Computed values

We ran r2SCAN on SrLaNbVO6 in No. 7 and found that its magnetic moment is 0.00 Bohr magnetons per atom.

We ran r2SCAN on η-Mo3Fe3N in No. 227 and found that its maximum local magnetic moment is 2.81 μB, its magnetic polarization J is 1.14 T, its absolute DOS spin polarization at E_F is 3 % and its min(E_non-FM) − E_FM is 83 meV per magnetic atom.

We ran r2SCAN on K2IrTlH6 in No. 225 and found that its enthalpy of formation is -0.33 eV per atom.

We ran r2SCAN on Pb3WO5I2 in No. 63 and found that its volume is 21.3 Å³ per atom.

We ran r2SCAN on Co2Pt in No. 63 and found that its lowest zone-center optical phonon frequency is 116 1/cm and its frequency of the highest optical mode at q = 0 neglecting LO–TO splitting is 246 1/cm.

We ran r2SCAN+rVV10 on Na5Cu3Au2O10 in No. 2 and found that its bulk modulus B is 78 GPa.

When MgGeO3 ilmenite is calculated with HSE06, the magnetic moment is 0.00 Bohr magnetons per atom.

When hexagonal K2GeF6 in No. 186 is calculated with r2SCAN, the enthalpy of formation is -3.00 eV per atom. Measurements on K2GeF6 (P-3m1) find a formation enthalpy of -2603 kJ/mol (298 K).

When FeOF in P21/c is calculated with r2SCAN+U, the maximum local magnetic moment is 3.84 μB, the magnetic polarization J is 0.00 T and the min(E_non-FM) − E_FM is -246 meV per magnetic atom. When FeOF (tetragonal, P42/mnm) is measured, the ordered moment is 4.8 μB (for Fe, neutron diffraction).

When Fr2AgAsBr6 in P4mm is calculated with r2SCAN+rVV10, the volume is 33.1 Å³ per atom.

When MnCrTe2I in No. 62 is calculated with r2SCAN, the maximum local magnetic moment is 4.47 μB, the magnetic polarization J is 0.65 T and the min(E_non-FM) − E_FM is 32 meV per magnetic atom.

When PdF2 in I41/amd is calculated with r2SCAN, the maximum local magnetic moment is 1.32 μB, the magnetic polarization J is 0.00 T and the min(E_non-FM) − E_FM is -161.5 meV per magnetic atom.

When Mg2Mo3O11 in No. 143 is calculated with r2SCAN, the magnetic moment is 0.00 Bohr magnetons per atom.

When Sr5TlAl5 in P-6m2 is calculated with r2SCAN, the crystal density is 4.02 g/cc, the ΔE vs. competing phases is -8 meV/atom, the atomisation energy per atom is 2.97 eV per atom and the density of states at the Fermi energy is 0.58 per eV per atom.

We ran r2SCAN on YCuZnP2 in No. 156 and found that its crystal density is 5.25 g/cc, its ΔE vs. competing phases is -30 meV/atom and its atomisation energy per atom is 4.17 eV per atom.

When CsInBiSb in C2/m is calculated with r2SCAN+rVV10, the crystal density is 6.13 g/cc, the ΔE vs. competing phases is -9 meV/atom and the atomisation energy per atom is 2.63 eV per atom.

When Y3Zr7Si8 in P-62m is calculated with r2SCAN, the enthalpy of formation is -0.76 eV per atom.

We ran r2SCAN+rVV10 on KPbBiCl6 in F-43m and found that its calculated E_g^dir is 1.97 eV.

We ran r2SCAN on MgNi3Co2O8 in No. 166 and found that its crystal density is 5.47 g/cc, its atomisation energy per atom is 4.88 eV per atom and its density of states at the Fermi energy is 0.193 per eV per atom.

We ran DD-r2SCANH with spin-orbit coupling on SrSO4·H2O in No. 145 and found that its calculated band gap is 10.28 eV.

When CdAs2O6 in No. 162 is calculated with r2SCAN+rVV10, from the elastic constants, the polycrystalline longitudinal sound velocity is 6.49 km s⁻¹, the polycrystalline shear wave velocity v_s is 3.46 km s⁻¹ and the Debye temperature θ_D calculated from elastic constants is 505 K.

When KLaNbMoO6 in No. 12 is calculated with r2SCAN, the calculated E_g^dir is 1.11 eV.

We ran r2SCAN on TiGeO4 in No. 65 and found that its crystal density is 5.17 g/cc and its atomisation energy per atom is 5.88 eV per atom.

When Pb2SnF6 in No. 157 is calculated with r2SCAN, the volume is 16.4 Å³ per atom.

When La2ZnNiO5 in No. 46 is calculated with r2SCAN+U, the maximum local magnetic moment is 1.62 μB, the magnetic polarization J is 0.00 T and the min(E_non-FM) − E_FM is -111.4 meV per magnetic atom.

When Tl3YF6 in No. 14 is calculated with r2SCAN, the volume is 20.4 Å³ per atom.

We ran PBE on U2FeP2 in No. 194 and found that its volume is 18.1 Å³ per atom.

When YbZrF6 in No. 225 is calculated with HSE06, the calculated E_g^dir is 1.95 eV.

We ran r2SCAN on Hf4Zr5N9 in I4/mmm and found that its enthalpy of formation is -1.92 eV per atom.

We ran r2SCAN on Ti3Ru2PdSb3 in No. 44 and found that its enthalpy of formation is -0.67 eV per atom.

When VF4 in I41md is calculated with r2SCAN+U, the enthalpy of formation is -2.97 eV per atom. Experimentally, VF4 (hexagonal) has a formation enthalpy of -1403.3 kJ/mol, or -2.9088 eV/atom (298 K).

When CsZnScS3 in No. 63 is calculated with r2SCAN+rVV10, the magnetic moment is 0.00 Bohr magnetons per atom.